DFT results

## r-BS (R-3m)
hybrid DFT (HSE06) results
calculated energy gap: 2.9 eV
measured: optical gap = 3.1 eV (rhombohedral (r-BS), powder, absorption onset at 400 nm, p-type, UV-vis absorption)

## TlAsO3 (R-3), (0001) surface
band alignment in G0W0 (on r2SCAN's bands) results
G0W0 ionization potential of the most stable surface: 6.32 eV
G0W0 electron affinity: 1.95 eV

## Hf3NaN4 (R-3m)
DFT (PBEsol) results
shear modulus: 107 GPa
E-modulus: 263 GPa

## KSi3P3 (Pbam)
r2SCAN+rVV10 results
average surface energy γ_avg of the Wulff particle: 0.69 J/m2
area fraction of the dominant facet family in the Wulff shape: 43 %
flatness of the equilibrium crystal habit: 1.92
elongation of the equilibrium crystal shape: 1.05
sphericity of the Wulff shape: 0.86
ΔEf (5 nm particle): -0.235 eV atom⁻¹

## InMoO2 (P21/m)
r2SCAN+rVV10 results
average surface energy γ_avg of the Wulff particle: 0.88 J/m2
area fraction of the dominant facet family in the Wulff shape: 34 %
flatness of the equilibrium crystal habit: 1.55
elongation of the equilibrium crystal shape: 1.12
sphericity of the Wulff shape: 0.86
ΔEf (5 nm particle): -1.485 eV atom⁻¹

## Pt3Ge (Cmcm)
DFT (r2SCAN) results
net magnetic moment μ: 0.0 μB per atom

## Mn5As3 (Imm2), (1 0 1) facet
DFT (r2SCAN) results
γ_surf: 0.6 J/m2

## AsSe2 (C2/m), hydrogen in an interstitial position (H_{i})
r2SCAN+rVV10, against HSE06's band edges results
donor ionisation energy (EC − ED): 0.51 eV
acceptor energy level EA measured from the top of the valence band: 0.66 eV
distance of the deepest charge transition level from the closer band edge: 0.51 eV
formation energy of interstitial H⁺ with the Fermi level at the valence band maximum: 0.67 eV

## WScBaNaO6 (F-43m)
DFT (r2SCAN) results
density: 6.17 g/cc
ΔE vs. competing phases: 28 meV/atom
cohesive energy per atom: 6.16 eV atom⁻¹

## Li2RhBi (F-43m), (110) surface
DFT (r2SCAN) results
remark: on (110), with the saddle 0.08 eV below the gas
r²SCAN barrier height Eb for dissociative chemisorption of gaseous H2O: 0.00 eV

## Y2Pd5Si2 (P4/mmm)
DFT (r2SCAN) results
bulk modulus B0: 136 GPa

## Ca5Ba3Na2B6N12 (P2/m)
r2SCAN+U ΔSCF, scaled to measurement results
estimated lowest 4f→5d absorption energy of Ce³⁺: 2.41 eV